Calculated properties

| crystal | method | result |
|---|---|---|
| F on a 3-fold site neighboring Y in a 2 nm HfO₂ film over a 1.4 nm SiO₂ interfacial layer with a +0.2 V dipole layer | VASP (PBEsol, Makov-Payne) | E_B 0.518 eV; log10 threshold voltage drift (mV) -0.711; log₁₀ of the gate current density J_g in A/cm² -3.63; log₁₀ of the random telegraph signal (RTS) noise in µV 1.88 |
| −1%-strained LiCl(001) with adsorbed H₂O | CCSD(T) embedded in MP2 and periodic PBE-D3 | E_B 0.475 eV |